DFT results

Within rev-vdW-DF2, atomic chlorine on the bare IrO2(110) surface (surface coverage 0.83 /nm²) (remark: the thin slab distorts) is found to have a minimum Cl-Ir distance between adsorbate Cl and surface Ir of 2.27 angstrom. WCl6 adsorbed on the Ir(111)(2×2)-O surface with O in fcc hollows at 1/4 ML (molecular adsorption, coverage 0.98 nm⁻²) was studied in rev-vdW-DF2 (remark: partly dissociated, with a bond stretched by over 18%; at best metastable, as a reacted form is lower in r2SCAN+rVV10), where its minimum Cl-Ir distance between adsorbate Cl and surface Ir equals 2.43 angstrom.